Calculated properties

Q: What does rev-vdW-DF2 give for the reaction Ni(CH2CHCH2)(Cp)* → Ni(Cp)* + CH2CHCH2* on Al/Ni-terminated NiAl(110) precovered with 4.3 C2H5 per nm² (0.94 nm² cell) (remark: the layer rearranges into a higher form than its reference, and a lower one may exist; DFT didn't follow the whole path)?
A: The dTS(Ni-C), breaking bond is 2.72 Å, the magnitude of the imaginary vibrational wavenumber at the saddle point, slab kept rigid is 24 1/cm, the net adsorbate charge at the transition state from Bader analysis is -1.15 e and the ΔE_ZPE‡ for the forward reaction is -0.09 eV.

Q: What does rev-vdW-DF2 give for the Ni(CH₂CHCH₂)₂* → Ni(CH₂CHCH₂)* + CH₂CHCH₂* step on a mixed Ni/Si-terminated NiSi(111) slab carrying 5.2 co-adsorbed I per nm² (cell cross-section 1.16 nm^2) (remark: the saddle has no imaginary mode on a rigid slab; the surface itself rearranges)?
A: The dTS(Ni-C), breaking bond is 2.85 Å, the net adsorbate charge at the transition state from Bader analysis is -1.23 e and the ΔE_ZPE‡ for the forward reaction is -0.03 eV.